[r2SCAN+rVV10] amorphous SiO2 surface carrying 4.1 × 10¹⁴ OH/cm², band of the antisymmetric Si-Cl stretch of Cl bonded to Si (one mode per cell) at the reacting site after the step O-H* + Si(nPr)Cl3 → O-Si(nPr)Cl2* + HCl, cell area 1.5 nm² (remark: not checked against measurements; one small patch, and a learned potential made the glass; the product may have lower forms): out-of-plane IR intensity per cell = 53 km/mol
[CCSD(T)//ωB97X-D3(BJ)] gas-phase dissociation Hdmamp → dmamp + H, parent molecule: 1-dimethylamino-2-methyl-2-propanol, dmamp: 1-dimethylamino-2-methyl-2-propoxyl radical (remark: not checked against measurements): bond dissociation energy at 0 K = 4.55 eV
[HSE06 (relaxed in HSE06)] O at an interstitial site in amorphous In-Ga-Zn oxide (In:Ga:Zn = 2:1:2 at. ratio), site average (remark: a learned potential made the glass; not checked against measurements, and a related check on crystals missed): E_c − ε(0/-1) = 0.37 eV
[B3LYP-D4/C-PCM] first transition state in the aqueous cleavage of the Si-Si bond of SiF-Si across the dimer of a nine-atom cage cut from Si(100) and capped with H (a cluster model of silicon) by water, 3 further explicit waters, in pure water, associative path; at this point: Si-O forms and H transfer: silicon–silicon separation along the bond to the leaving group = 2.507 Å, unsigned wavenumber of the imaginary mode = 47 cm⁻¹, forming Si–O bond distance = 1.828 Å, bond angle between the attacking and departing groups = 161 deg
[r2SCAN ΔSCF on r2SCAN+rVV10 geometries] (0001) face of beta-Si3N4 bearing 6.0 NH2 and 6.0 NH species per square nanometre, N atom (in C12H29N3Ta; bonded to C and Ta) of the adsorbed product of the step N-H* + Ta(NtBu)(NEt2)3 → N-Ta(NtBu)(NEt2)2* + HNEt2, adsorbed at an areal density of 0.67/nm² (remark: its lab check passed, but had no case like this; the product may have lower forms): N 1s BE (vs. E_vac of the adsorbate-free surface, one-point calibration to experiment) = 400.78 eV, N 1s relative binding energy (substrate line set to zero) = 0.36 eV, ΔBE_initial(N 1s) vs. substrate peak = 0.74 eV, N 1s core-level shift from the substrate line (final-state part only) = -0.38 eV
[harmonic transition-state theory on optB88-vdW//rev-vdW-DF2] elementary step Mo(C6H6)2(ads) → Mo(cyclo[CCHCHCHCHCH])(C6H6)(ads) + H(ads) on Mo(321) precovered with 10.8 NH nm⁻², surface cell area 1.67 nm² (remark: the same calculation in rev-vdW-DF2 missed its lab check on clean surfaces' barriers; an adsorbed state may be short-lived; it may split as it lands; may be too fast, as any rise to the separated fragments isn't counted): log10 k_f(200 °C) in s⁻¹ = 6.4, log10 k_f(300 °C) in s⁻¹ = 7.5, log10 k_f(400 °C) in s⁻¹ = 8.2
[r2SCAN + transition-state theory with a kT/h prefactor] a regular Hf-O bond near the interface of HfSiO4 on Si(001), 1.4 Å into the amorphous HfSiO4 from interface 1, the upper (001) face of Si against HfSiO4, total charge 0, reaction: Hf-O + H2O → Hf-OH + H-O (remark: one path at one site in one model; the bonds that change differ from those named; not checked against measurements): log10 of the ZPE-corrected forward rate constant in s⁻¹ at 125 °C = -8.8, log10 of the ZPE-corrected forward rate constant in s⁻¹ at 400 °C = 0.3, log10(k_rev/s⁻¹) with zero-point energy correction at 125 °C = 6.8, log10(k_rev/s⁻¹) with zero-point energy correction at 400 °C = 9.5
[PBEsol ΔSCF on r2SCAN geometries] orthorhombic Hf0.5Zr0.5O2 between TiN(111) electrodes with 5.6 more O per nm², Ti atom (bonded to 3 N at 2.07 to 2.13 Å and 2 O at 2.13 to 2.20 Å; 2.1 Å from the defect's centre; in the electrode's outer plane that the polarization points towards) at an O vacancy (1.5 Å outside the electrode's outer plane that the polarization points towards) in a stack (remark: atoms' shifts narrowly missed their lab check; one small model of the interface; the oxide has a head-to-head domain wall; includes a wider rearrangement of the stack; atoms move off their sites): Ti 2p binding energy shift with respect to the same atom without the defect = -0.31 eV, Ti 2p initial-state shift referenced to the same atom without the defect = -0.39 eV, final-state relaxation contribution to the Ti 2p BE shift vs. the same atom with no defect = 0.08 eV